Computed values

| formula | system | method | remark | shortest bond length Zr-N [Å] | longest bond length Zr-N [Å] | height above the adsorbate-free surface's top heavy atom [Å] |
|---|---|---|---|---|---|---|
| (101) surface of α-cristobalite SiO2 with a single-silanol density of 4.9 nm⁻² | Zr atom (in a molecule with no bond to the surface; bonded to 4 N) of intact adsorbed Zr(NEtMe)4, 0.61 nm⁻² coverage | r²SCAN+rVV10 | at best metastable, as a reacted form is lower | 2.03 | 2.19 | 3.2 |